{"compound": "rutile GeO2", "system": "nitrogen–nitrogen defect pair (NO–NO), charge-state-specific ground-state geometry", "method": "r2SCAN meta-GGA", "remark": "the supercell may bias an open shell's anisotropy; not checked against measurements", "dE_f/dε_∥ ((001) biaxial strain, tension positive, charge state -1, EF = E_VBM) [meV/%]": -89, "lowest slope of formation energy vs. tensile strain among defect orientations, uniaxial stress along [100], charge -1, Fermi level at the valence band maximum [meV/%]": -29, "max. dE_f/dε over orientations (uniaxial stress ∥ [100], tensile ε > 0, q = -1, EF = E_VBM) [meV/%]": -19}